crystal, space group, theory, density [g/cm3], decomposition energy (negative if stable) [meV per atom], atomisation energy per atom [eV per atom]
LaCeAl2O6, R32, DFT-r2SCAN, 6.58, 0, 6.81